Relaxed structures from a DFT study of interstitial B at the C core of the Frank partial of vacancy type in SiC (P63mc)

They can include metastable forms and reference structures, such as a clean host or a free molecule. Learned potentials proposed many of the starting structures, and made any amorphous part.

The defect in the dipole's cell (BC360Si360, charge +1), relaxed in r2SCAN:
721
Lattice="15.9459 -19.0004 0.0069 16.0182 19.0004 0.1043 0 0 12.3107" pbc="T T T"
C 15.935 -9.075 0.033
Si 14.177 -8.371 0.027
Si 19.47 -8.428 0.049
C 21.249 -8.984 0.051
C 14.191 -6.491 0.054
C 19.476 -6.541 0.072
Si 15.977 -5.931 0.071
Si 21.231 -5.858 0.074
C 16.021 -4.059 0.106
C 21.247 -3.994 0.094
C 10.704 -3.745 0.064
Si 17.787 -3.437 0.11
Si 12.538 -3.341 0.106
C 17.861 -1.564 0.149
Si 21.352 -0.914 0.149
C 14.296 3.415 0.15
Si 10.772 3.829 0.118
Si 21.251 3.981 0.144
Si 16.038 4.059 0.145
C 10.712 5.663 0.098
Si 7.12 5.787 0.052
C 21.278 5.84 0.105
C 16.014 5.931 0.117
Si 12.477 6.408 0.108
Si 17.775 6.566 0.111
C 7.128 7.684 0.055
C 12.476 8.278 0.09
C 17.769 8.456 0.088
Si 10.666 8.707 0.078
Si 15.996 9.08 0.087
C 12.658 -1.507 0.182
Si 16.121 -0.936 0.159
C 11.094 0.934 0.236
C 16.12 0.929 0.186
Si 9.333 1.26 0.196
Si 19.537 1.547 0.218
Si 14.39 1.555 0.194
C 19.493 3.416 0.152
Si 10.941 -0.862 0.255
C 21.273 0.914 0.301
Si 6.47 0.225 1.316
C 25.261 0.457 1.347
C 7.985 -3.392 1.44
Si 4.458 -2.333 1.44
C 4.533 -0.368 1.373
Si 0.797 0.32 1.434
C 16.795 -16.756 1.475
C 18.628 -14.201 1.523
C 13.239 -14.043 1.504
Si 15.037 -13.492 1.516
Si 20.413 -13.509 1.548
C 15.046 -11.574 1.545
C 9.733 -11.112 1.522
Si 13.289 -10.831 1.54
C 7.942 -8.411 1.507
Si 11.514 -8.164 1.544
C 6.149 -5.719 1.486
Si 7.956 -5.285 1.474
C 2.627 -2.913 1.452
Si 24.223 -1.101 1.539
C 30.9 -0.308 1.543
Si 27.189 0.528 1.481
C 6.369 2.342 1.499
Si 2.677 2.876 1.478
C 20.406 -11.58 1.572
Si 18.609 -10.993 1.562
C 18.597 -9.093 1.582
C 13.267 -8.938 1.558
C 23.924 -8.727 1.598
Si 16.828 -8.457 1.579
Si 22.116 -8.293 1.595
C 16.839 -6.567 1.606
C 22.114 -6.427 1.61
C 11.516 -6.281 1.565
Si 18.605 -5.934 1.614
Si 13.333 -5.838 1.596
Si 23.863 -5.701 1.6
C 18.639 -4.062 1.642
C 13.384 -3.984 1.642
C 23.84 -3.883 1.598
Si 20.39 -3.402 1.641
Si 9.826 -3.133 1.626
Si 25.495 -2.97 1.593
C 29.111 -2.93 1.568
C 27.371 2.515 1.565
Si 29.193 3.022 1.579
Si 8.079 3.377 1.61
Si 23.88 3.791 1.577
C 8.039 5.274 1.601
C 23.936 5.636 1.59
Si 25.757 5.992 1.604
Si 9.79 6.143 1.633
Si 20.417 6.496 1.642
C 9.801 8.016 1.619
Si 7.983 8.401 1.599
C 15.128 8.428 1.63
C 20.417 8.376 1.622
Si 23.994 8.702 1.612
Si 13.338 8.96 1.626
Si 18.655 9.063 1.623
C 13.322 10.855 1.605
C 18.637 10.958 1.604
Si 11.513 11.314 1.599
Si 22.194 11.379 1.607
Si 16.857 11.628 1.604
C 11.496 13.226 1.588
C 16.837 13.55 1.584
Si 13.218 14.094 1.581
Si 18.632 14.157 1.583
Si 14.973 16.754 1.558
Si 15.171 -3.419 1.65
C 15.253 -1.552 1.695
C 20.482 -1.543 1.682
Si 13.525 -0.913 1.719
Si 18.723 -0.938 1.691
C 8.579 0.799 1.747
C 13.555 0.933 1.743
C 18.691 0.926 1.746
Si 16.956 1.561 1.724
C 11.677 3.353 1.687
C 16.896 3.437 1.688
C 22.094 3.352 1.688
Si 13.42 4.007 1.683
Si 18.644 4.051 1.686
C 13.38 5.858 1.653
C 18.642 5.925 1.655
Si 15.135 6.544 1.652
C 9.93 -1.324 1.799
Si 11.826 1.537 1.773
Si 22.167 1.508 1.879
B 8.523 -0.617 2.148
C 7.119 -0.845 2.804
Si 24.481 1.27 2.833
Si 3.576 0.293 2.929
C 14.048 -16.695 3.009
Si 15.881 -16.101 3.018
Si 12.386 -13.306 3.047
Si 8.844 -7.882 3.048
C 8.827 -5.988 3.033
Si 5.27 -5.026 3.019
C 5.274 -3.123 2.99
Si 7.086 -2.697 2.968
C 1.727 -0.333 2.963
C 28.065 -0.271 3.043
C 3.603 2.231 3.008
Si 5.414 2.927 3.038
C 15.921 -14.176 3.05
Si 17.719 -13.557 3.065
C 17.721 -11.637 3.094
C 12.387 -11.392 3.074
Si 15.945 -10.972 3.089
Si 21.264 -10.87 3.12
Si 10.639 -10.585 3.065
C 15.935 -9.076 3.111
C 21.25 -8.985 3.129
C 10.602 -8.694 3.078
Si 14.177 -8.372 3.104
Si 19.47 -8.428 3.127
Si 24.799 -8.024 3.139
C 14.191 -6.491 3.132
C 19.477 -6.541 3.15
C 24.799 -6.156 3.138
Si 15.977 -5.931 3.147
Si 10.657 -5.615 3.115
Si 26.521 -5.257 3.134
Si 22.987 -3.311 3.136
C 26.492 -3.329 3.129
Si 28.159 -2.33 3.102
C 23.15 -1.416 3.11
Si 29.966 0.354 3.078
C 24.701 3.087 3.095
Si 26.548 3.318 3.114
C 5.393 4.889 3.081
C 26.606 5.238 3.139
Si 7.12 5.783 3.135
Si 23.076 6.315 3.141
C 7.129 7.682 3.136
C 23.077 8.187 3.15
C 10.665 10.582 3.14
C 21.296 10.82 3.149
C 15.974 10.98 3.147
Si 14.177 11.56 3.142
Si 19.522 11.553 3.145
C 14.146 13.498 3.124
C 19.495 13.458 3.127
Si 15.926 14.184 3.121
C 15.903 16.113 3.101
Si 17.725 16.74 3.092
Si 21.232 -5.859 3.152
C 16.021 -4.059 3.182
C 21.247 -3.994 3.172
C 10.702 -3.757 3.179
Si 17.786 -3.437 3.187
Si 12.531 -3.344 3.188
C 17.859 -1.564 3.224
Si 16.119 -0.935 3.233
Si 21.352 -0.914 3.227
C 9.031 3.07 3.22
C 14.295 3.415 3.227
C 19.493 3.417 3.229
Si 10.768 3.833 3.224
Si 21.251 3.981 3.222
Si 16.037 4.059 3.222
C 10.711 5.667 3.184
C 21.277 5.84 3.184
C 16.013 5.931 3.195
Si 12.476 6.409 3.188
Si 17.775 6.566 3.19
C 12.477 8.278 3.168
C 17.77 8.456 3.168
Si 10.666 8.706 3.159
Si 21.32 8.934 3.159
Si 15.996 9.079 3.166
C 12.641 -1.506 3.259
Si 10.92 -0.872 3.314
C 10.988 0.923 3.32
C 16.117 0.93 3.262
Si 19.537 1.548 3.295
Si 14.385 1.555 3.269
C 21.273 0.914 3.378
Si 9.205 1.262 3.409
Si 6.304 0.127 4.322
C 25.262 0.457 4.425
C 7.977 -3.39 4.524
C 2.609 -2.926 4.534
Si 4.429 -2.36 4.511
C 4.469 -0.397 4.45
Si 0.794 0.319 4.51
C 6.368 2.286 4.548
C 16.792 -16.758 4.552
C 18.626 -14.202 4.6
C 13.239 -14.044 4.581
Si 15.036 -13.493 4.593
Si 20.41 -13.507 4.625
C 15.046 -11.575 4.623
C 9.733 -11.112 4.601
Si 18.608 -10.992 4.64
Si 13.289 -10.831 4.617
C 13.268 -8.939 4.637
C 7.942 -8.411 4.588
Si 11.516 -8.167 4.625
C 11.52 -6.287 4.649
C 6.151 -5.716 4.565
Si 7.961 -5.284 4.562
C 29.11 -2.931 4.646
Si 24.223 -1.101 4.617
C 30.899 -0.309 4.621
Si 27.19 0.528 4.559
C 27.371 2.515 4.643
Si 2.672 2.874 4.551
Si 14.972 16.753 4.637
C 20.404 -11.579 4.651
C 18.597 -9.093 4.659
C 23.924 -8.728 4.676
Si 16.828 -8.457 4.656
Si 22.116 -8.293 4.673
C 16.84 -6.567 4.683
C 22.115 -6.427 4.688
Si 18.605 -5.934 4.692
Si 13.336 -5.839 4.674
Si 23.863 -5.701 4.678
C 18.639 -4.061 4.719
C 13.388 -3.985 4.718
C 23.84 -3.883 4.675
Si 15.173 -3.42 4.726
Si 20.39 -3.402 4.719
Si 9.789 -3.042 4.701
Si 25.495 -2.97 4.67
Si 29.193 3.021 4.656
Si 8.032 3.387 4.714
Si 23.88 3.791 4.655
C 8.021 5.279 4.7
C 23.936 5.636 4.668
C 13.378 5.852 4.731
C 18.642 5.924 4.733
Si 25.757 5.991 4.682
Si 9.782 6.137 4.716
Si 15.133 6.542 4.731
Si 20.417 6.496 4.721
C 9.799 8.011 4.701
Si 7.981 8.399 4.679
C 15.127 8.426 4.71
C 20.417 8.375 4.703
Si 23.994 8.702 4.691
Si 13.336 8.957 4.705
Si 18.655 9.063 4.706
C 13.322 10.852 4.685
C 18.635 10.957 4.691
Si 11.513 11.313 4.678
Si 22.195 11.38 4.688
Si 16.854 11.625 4.684
C 11.496 13.225 4.667
C 16.831 13.545 4.666
Si 13.217 14.093 4.66
Si 18.624 14.148 4.661
C 15.255 -1.553 4.768
C 20.482 -1.543 4.759
Si 13.527 -0.916 4.79
Si 18.723 -0.938 4.767
C 13.545 0.927 4.809
C 18.69 0.926 4.823
Si 11.812 1.518 4.845
Si 16.956 1.561 4.799
C 11.687 3.335 4.764
C 16.896 3.437 4.764
C 22.095 3.352 4.765
Si 13.422 4.002 4.762
Si 18.644 4.05 4.763
C 9.893 -1.184 4.899
Si 22.168 1.508 4.956
C 8.732 -0.115 5.156
C 7.284 -0.589 5.711
Si 24.482 1.27 5.911
Si 7.165 -2.556 6.004
C 1.72 -0.334 6.045
Si 3.559 0.291 6.011
C 14.048 -16.696 6.087
Si 15.88 -16.102 6.096
C 15.92 -14.177 6.128
Si 17.717 -13.557 6.141
Si 12.386 -13.305 6.125
Si 10.639 -10.585 6.143
Si 8.848 -7.878 6.127
C 8.833 -5.981 6.112
Si 5.305 -4.98 6.095
C 5.335 -3.032 6.062
C 28.065 -0.271 6.121
C 3.597 2.227 6.082
Si 5.412 2.907 6.098
C 17.72 -11.638 6.172
C 12.387 -11.392 6.152
Si 15.944 -10.972 6.167
Si 21.261 -10.868 6.198
C 15.936 -9.076 6.188
C 21.249 -8.983 6.207
C 10.601 -8.695 6.156
Si 14.178 -8.371 6.182
Si 19.469 -8.428 6.204
Si 24.8 -8.024 6.216
C 14.193 -6.491 6.209
C 19.476 -6.541 6.227
C 24.8 -6.156 6.216
Si 15.979 -5.931 6.225
Si 21.232 -5.859 6.23
Si 10.657 -5.591 6.183
Si 26.521 -5.257 6.212
C 21.247 -3.994 6.249
C 10.698 -3.717 6.233
Si 22.987 -3.311 6.214
C 26.492 -3.329 6.207
Si 28.159 -2.329 6.18
C 23.15 -1.416 6.188
Si 29.966 0.353 6.156
C 24.701 3.086 6.173
Si 26.548 3.317 6.192
C 5.389 4.877 6.155
C 26.606 5.238 6.216
Si 7.11 5.786 6.22
Si 23.077 6.316 6.219
C 7.125 7.684 6.219
C 23.077 8.188 6.229
C 12.472 8.267 6.246
C 17.768 8.455 6.248
Si 10.664 8.703 6.237
Si 21.32 8.937 6.238
Si 15.995 9.078 6.246
C 10.665 10.579 6.218
C 21.299 10.825 6.23
C 15.973 10.98 6.227
Si 14.176 11.559 6.221
Si 19.534 11.568 6.223
C 14.146 13.497 6.203
C 19.521 13.488 6.204
Si 15.925 14.184 6.201
C 15.9 16.113 6.181
Si 17.72 16.739 6.173
C 16.023 -4.059 6.259
Si 17.788 -3.437 6.264
Si 12.539 -3.342 6.261
C 17.861 -1.564 6.3
C 12.669 -1.511 6.338
Si 16.121 -0.936 6.308
Si 21.352 -0.914 6.304
C 16.114 0.929 6.335
Si 14.382 1.553 6.341
C 8.998 2.904 6.259
C 14.297 3.413 6.304
C 19.494 3.416 6.306
Si 10.748 3.778 6.291
Si 21.251 3.981 6.3
Si 16.038 4.057 6.299
C 10.695 5.628 6.259
C 21.278 5.84 6.262
C 16.013 5.929 6.273
Si 12.467 6.393 6.265
Si 17.775 6.565 6.269
Si 10.965 -0.867 6.395
C 11.035 0.924 6.42
Si 19.539 1.547 6.371
C 21.274 0.914 6.455
Si 9.235 1.079 6.509
Si 6.346 0.234 7.385
C 4.501 -0.368 7.521
C 25.261 0.457 7.503
C 16.792 -16.757 7.631
C 6.162 -5.695 7.641
Si 7.968 -5.255 7.63
C 7.994 -3.345 7.581
C 2.628 -2.91 7.609
Si 4.453 -2.325 7.588
Si 0.793 0.32 7.591
Si 27.19 0.528 7.637
C 6.362 2.29 7.633
Si 2.672 2.875 7.629
C 18.624 -14.203 7.677
C 13.239 -14.043 7.659
Si 15.036 -13.492 7.672
Si 20.407 -13.512 7.7
C 15.045 -11.574 7.7
C 20.402 -11.582 7.727
C 9.732 -11.112 7.678
Si 18.607 -10.993 7.717
Si 13.288 -10.829 7.695
C 18.597 -9.093 7.737
C 13.267 -8.936 7.714
Si 16.828 -8.457 7.734
C 7.943 -8.406 7.665
Si 11.514 -8.16 7.7
C 11.518 -6.274 7.72
Si 25.494 -2.97 7.748
C 29.11 -2.93 7.725
Si 24.223 -1.101 7.695
C 30.899 -0.308 7.7
C 27.371 2.515 7.721
Si 29.193 3.021 7.735
Si 23.88 3.791 7.733
C 23.936 5.636 7.746
C 11.496 13.225 7.745
C 16.84 13.552 7.742
Si 13.217 14.094 7.738
Si 18.636 14.162 7.738
Si 14.972 16.754 7.716
C 23.925 -8.727 7.753
Si 22.116 -8.293 7.75
C 16.84 -6.567 7.76
C 22.115 -6.427 7.765
Si 18.605 -5.934 7.769
Si 13.337 -5.838 7.75
Si 23.863 -5.701 7.755
C 18.639 -4.061 7.797
C 13.39 -3.984 7.794
C 23.84 -3.883 7.753
Si 15.177 -3.42 7.804
Si 20.39 -3.402 7.796
Si 9.808 -3.033 7.778
C 15.266 -1.554 7.847
C 20.482 -1.543 7.836
Si 18.723 -0.938 7.844
Si 8.036 3.341 7.769
C 11.686 3.335 7.839
C 16.898 3.436 7.841
C 22.095 3.352 7.843
Si 13.422 4.002 7.837
Si 18.645 4.05 7.84
C 8.03 5.245 7.762
C 13.377 5.85 7.808
C 18.643 5.925 7.811
Si 25.757 5.992 7.76
Si 9.781 6.123 7.789
Si 15.133 6.541 7.807
Si 20.418 6.497 7.799
C 9.798 8.002 7.776
Si 7.982 8.402 7.754
C 15.125 8.426 7.787
C 20.417 8.378 7.78
Si 23.994 8.705 7.769
Si 13.334 8.953 7.782
Si 18.657 9.068 7.782
C 13.321 10.85 7.762
C 18.64 10.966 7.766
Si 11.513 11.313 7.755
Si 22.2 11.393 7.764
Si 16.858 11.63 7.761
Si 13.544 -0.914 7.87
C 13.563 0.929 7.892
C 18.692 0.925 7.898
Si 11.833 1.523 7.932
Si 16.958 1.56 7.873
C 9.916 -1.184 7.97
Si 22.167 1.508 8.034
C 8.75 -0.14 8.231
C 7.312 -0.59 8.753
Si 24.481 1.27 8.989
C 5.345 -3.019 9.138
Si 7.176 -2.545 9.074
C 1.731 -0.329 9.122
Si 3.575 0.303 9.091
C 14.049 -16.695 9.165
Si 15.881 -16.101 9.175
C 15.92 -14.176 9.206
Si 17.718 -13.557 9.22
Si 12.386 -13.305 9.203
C 17.72 -11.638 9.25
C 12.387 -11.391 9.229
Si 15.944 -10.972 9.245
Si 10.639 -10.583 9.219
C 10.601 -8.691 9.231
Si 8.848 -7.871 9.202
C 8.834 -5.969 9.184
Si 5.311 -4.969 9.173
C 28.065 -0.27 9.199
Si 29.966 0.354 9.235
C 3.601 2.235 9.162
Si 5.411 2.919 9.183
C 5.39 4.881 9.23
Si 21.261 -10.868 9.272
C 15.936 -9.076 9.266
C 21.249 -8.984 9.284
Si 14.178 -8.371 9.26
Si 19.469 -8.428 9.282
Si 24.8 -8.023 9.294
C 14.193 -6.49 9.286
C 19.476 -6.541 9.305
C 24.799 -6.156 9.293
Si 15.979 -5.931 9.303
Si 21.231 -5.858 9.307
Si 10.66 -5.587 9.258
Si 26.521 -5.256 9.29
C 16.023 -4.059 9.337
C 21.247 -3.994 9.327
C 10.706 -3.713 9.31
Si 17.788 -3.438 9.342
Si 12.545 -3.341 9.338
Si 22.986 -3.311 9.291
C 26.492 -3.329 9.284
Si 28.159 -2.329 9.258
C 23.149 -1.416 9.266
C 8.999 2.901 9.325
C 24.701 3.086 9.25
Si 26.548 3.318 9.269
C 26.606 5.239 9.294
C 10.696 5.628 9.335
Si 7.112 5.788 9.28
C 21.278 5.84 9.339
C 16.015 5.931 9.349
Si 23.076 6.316 9.296
Si 12.468 6.393 9.342
Si 17.776 6.567 9.345
C 7.125 7.684 9.285
C 23.076 8.189 9.305
C 12.471 8.268 9.324
C 17.77 8.458 9.324
Si 10.664 8.703 9.311
Si 21.321 8.941 9.314
Si 15.996 9.08 9.321
C 10.665 10.58 9.294
C 21.302 10.832 9.304
C 15.975 10.982 9.303
Si 14.177 11.56 9.296
Si 19.537 11.574 9.3
C 14.149 13.499 9.279
C 19.528 13.496 9.281
Si 15.93 14.188 9.277
C 15.907 16.117 9.258
Si 17.731 16.745 9.251
C 17.864 -1.565 9.38
C 12.681 -1.51 9.411
Si 16.126 -0.936 9.389
Si 21.352 -0.914 9.382
C 16.128 0.928 9.412
Si 19.537 1.547 9.449
Si 14.402 1.555 9.417
C 14.302 3.414 9.378
C 19.493 3.416 9.384
Si 10.752 3.778 9.365
Si 21.251 3.981 9.377
Si 16.041 4.059 9.375
Si 10.983 -0.861 9.476
C 11.044 0.93 9.496
C 21.272 0.913 9.533
Si 9.237 1.076 9.592
Si 6.351 0.248 10.488
C 4.514 -0.361 10.603
C 25.261 0.457 10.58
C 16.795 -16.756 10.709
C 13.239 -14.043 10.737
Si 15.037 -13.492 10.749
C 7.944 -8.406 10.738
C 6.165 -5.693 10.718
Si 7.971 -5.255 10.707
C 8.002 -3.345 10.654
C 2.635 -2.906 10.688
Si 4.464 -2.319 10.669
Si 0.801 0.321 10.671
Si 27.189 0.529 10.715
C 6.373 2.306 10.715
Si 2.675 2.876 10.711
C 18.627 -14.201 10.756
Si 20.411 -13.509 10.779
C 15.046 -11.574 10.778
C 20.405 -11.58 10.804
C 9.733 -11.11 10.755
Si 18.608 -10.993 10.795
Si 13.289 -10.83 10.772
C 18.597 -9.093 10.815
C 13.267 -8.937 10.791
C 23.924 -8.728 10.83
Si 16.828 -8.457 10.812
Si 22.115 -8.293 10.828
Si 11.515 -8.163 10.775
C 16.839 -6.567 10.839
C 22.114 -6.427 10.843
C 11.52 -6.281 10.792
Si 18.605 -5.934 10.848
Si 13.336 -5.838 10.828
Si 23.863 -5.701 10.833
C 23.839 -3.883 10.831
Si 25.494 -2.97 10.826
C 29.112 -2.929 10.801
Si 24.223 -1.101 10.772
C 30.903 -0.307 10.777
C 27.371 2.515 10.798
Si 29.193 3.022 10.812
Si 8.045 3.396 10.821
Si 23.88 3.791 10.81
C 8.023 5.28 10.821
C 23.936 5.636 10.823
Si 25.757 5.992 10.837
Si 7.982 8.4 10.829
Si 23.994 8.705 10.844
C 13.322 10.853 10.837
C 18.641 10.968 10.841
Si 11.513 11.314 10.831
Si 22.201 11.394 10.841
Si 16.859 11.631 10.838
C 11.497 13.226 10.821
C 16.843 13.554 10.819
Si 13.218 14.095 10.814
Si 18.64 14.166 10.816
Si 14.975 16.755 10.793
C 18.639 -4.061 10.875
C 13.39 -3.984 10.873
Si 15.176 -3.421 10.883
Si 20.39 -3.402 10.875
Si 9.813 -3.024 10.852
C 15.264 -1.555 10.927
C 20.482 -1.543 10.915
Si 18.723 -0.938 10.924
C 11.7 3.341 10.912
C 16.896 3.437 10.92
C 22.095 3.352 10.921
Si 13.43 4.007 10.911
Si 18.644 4.05 10.919
C 13.382 5.855 10.885
C 18.643 5.925 10.888
Si 9.784 6.138 10.861
Si 15.136 6.544 10.883
Si 20.417 6.497 10.875
C 9.799 8.011 10.85
C 15.127 8.428 10.863
C 20.417 8.378 10.855
Si 13.336 8.957 10.857
Si 18.657 9.069 10.858
C 9.938 -1.171 11.035
Si 13.54 -0.915 10.954
C 13.587 0.928 10.962
C 18.691 0.925 10.979
Si 11.87 1.528 10.997
Si 16.957 1.561 10.956
Si 22.167 1.508 11.112
C 8.778 -0.087 11.281
C 7.361 -0.578 11.831
Si 24.481 1.27 12.066
C 14.049 -16.695 12.242
C 5.354 -3.018 12.218
Si 7.192 -2.558 12.155
C 1.736 -0.328 12.201
Si 3.591 0.3 12.182
C 3.607 2.235 12.243
Si 15.882 -16.101 12.253
C 15.921 -14.176 12.284
Si 17.719 -13.557 12.299
Si 12.386 -13.305 12.28
C 17.721 -11.637 12.327
C 12.387 -11.392 12.307
Si 15.945 -10.972 12.322
Si 10.639 -10.584 12.297
C 10.602 -8.693 12.308
Si 8.846 -7.878 12.278
C 8.83 -5.983 12.26
Si 10.659 -5.606 12.329
Si 5.312 -4.973 12.252
Si 28.16 -2.329 12.335
C 23.149 -1.416 12.344
C 28.065 -0.27 12.276
Si 29.967 0.354 12.311
Si 5.417 2.92 12.265
C 9.035 3.036 12.347
C 24.701 3.087 12.328
Si 26.548 3.318 12.347
C 5.396 4.885 12.31
C 15.907 16.117 12.334
Si 17.731 16.745 12.328
Si 21.263 -10.869 12.351
Si 24.799 -8.024 12.371
C 24.799 -6.156 12.371
Si 26.521 -5.257 12.367
Si 22.986 -3.311 12.369
C 26.492 -3.329 12.361
C 26.606 5.239 12.371
Si 23.077 6.316 12.373
C 23.077 8.188 12.381
Si 21.321 8.937 12.39
C 10.665 10.582 12.372
C 21.3 10.825 12.378
C 15.975 10.982 12.378
Si 14.177 11.561 12.373
Si 19.537 11.571 12.378
C 14.148 13.5 12.356
C 19.527 13.495 12.359
Si 15.929 14.188 12.353
